Simulation summary

WP [No. 225] (under an applied pressure of 10 GPa) was studied in PET-OMat-S (machine-learned potential), where its enthalpy relative to the WC-type phase equals 813.4 meV/atom.